First-principles data

compound; symmetry; theory; calculated band gap [eV]
rhombohedral Mg₂HgZnTe₄; R3m, no. 160; HSE06 hybrid DFT; 1.51